amorphous multicomponent oxide with In, Ga and Zn cations in a mole ratio of 1:3:2, O atom (bonded to 1 Ga and 3 Zn; 2.58 Å from the defect) at interstitial H (charge -1; as H on metal; nearest metals Zn at 1.7 Å, Zn at 1.7 Å, Ga at 2.6 Å, Ga at 3.0 Å and Zn at 3.6 Å)
functional: r2SCAN
remark: not checked against measurements; a learned potential made the glass; usually not the lowest form at this charge; without the cell's charged background, about 0.2 eV higher per unit of positive charge; with the core hole its sign may differ
initial-state O 1s core-level shift (CLS) from the mean O binding energy in the defect-free film: 0.16 eV
initial-state O 1s core-level shift (CLS) from the same atom's binding energy in the pristine structure: 0.15 eV

rock-salt magnesium oxide, N at the O position paired with Ti at the Mg position, charge 0, spin 1/2, about C4v symmetry, nucleus: Ti with 1 N at 1.89 Å and 5 O at 2.13 to 2.20 Å, part of the defect and with the most spin
functional: PBEsol on HSE06 geometries
Voronoi atomic spin population ρ: 0.860 electrons

the reaction H2O* → OH* + H* on Mo(110) precovered with 1.7 C6H6 per nm², 1.75 nm² cell
functional: rev-vdW-DF2
remark: this method missed its lab check on clean surfaces' barriers; the clean surface's cell may differ in width
E<sub>TS</sub>(covered) − E<sub>TS</sub>(clean), both relative to the gas phase: 0.09 eV

bixbyite indium oxide, W at the In position paired with an O self-interstitial, charge +1, C1 symmetry, local vibrational mode: the 5th highest of 5, mostly of atoms other than the defect's O
functional: r2SCAN
remark: its lab check passed, but had no case like this; may lie within the host's longitudinal optical band
Δω<sub>harm</sub> (¹⁶O → ¹⁸O at the defect O): -3.5 cm^-1

the reaction PH3* → PH2* + H* on Al-terminated NiAl(100)
functional: r2SCAN+rVV10//rev-vdW-DF2
remark: the same calculation in rev-vdW-DF2 missed its lab check
E<sub>TS</sub> − E<sub>IS</sub>, with the adsorbed reactant as initial state: 0.41 eV
energy of the activated complex relative to the reactant in the gas phase: -0.56 eV

decomposition of chemisorbed or physisorbed CH<sub>3</sub>CH<sub>2</sub>CH<sub>2</sub>CH<sub>3</sub> to surface-bound CH<sub>3</sub>CH<sub>2</sub>CH<sub>2</sub>CH<sub>2</sub> and H on Al/Ru-terminated RuAl(110)
functional: rev-vdW-DF2
C-H bond length in the transition state (breaking bond): 1.57 Å
absolute value of the transition-state imaginary frequency, frozen slab: 917 cm^-1
net atomic Bader charges summed over the adsorbate in the transition state: -0.20 e
ZPE(TS) − ZPE(reactant state): -0.13 eV

bare Ru(0001), N atom (bonded to 2 C and Hf, and to Ru of the surface; one of 3 alike) of intact adsorbed HfCp(NMe2)3, coverage 0.99 per nm²
functional: r2SCAN ΔSCF on r2SCAN+rVV10 geometries
remark: not checked against measurements
core-level N 1s binding-energy shift (relative to N bonded to 2 C and Hf in gaseous HfCp(NMe2)3, a mean over 3 such atoms, after adding the adsorbate-free surface's work function): 1.13 eV
initial-state part of the N 1s shift (relative to N bonded to 2 C and Hf in gaseous HfCp(NMe2)3, a mean over 3 such atoms, after adding the adsorbate-free surface's work function): 3.40 eV
final-state (screening) part of the N 1s shift (relative to N bonded to 2 C and Hf in gaseous HfCp(NMe2)3, a mean over 3 such atoms, after adding the adsorbate-free surface's work function): -2.27 eV

HCl-modified (2.8 nm⁻²) reconstructed a-SiO<sub>2</sub> surface with free OH, recoil ejection of H2O from the surface, outward-normal kick to the whole H<sub>2</sub>O, not covalently bound, O 0.83 Å below the topmost atom, 1.45 nm² surface cell at 0 K
functional: r2SCAN
remark: a learned potential made the glass; on a coarse k-mesh that may miss the band edges
calculated band-gap energy of the slab before the impulse is applied: 6.19 eV